DFT results

At the DFT-LDA level, In3AlGa4As8 (Pm) shows an alloy formation enthalpy from the Amm2 parent compounds In3Ga5As8 and In3Al5As8 of 0.314 meV atom⁻¹.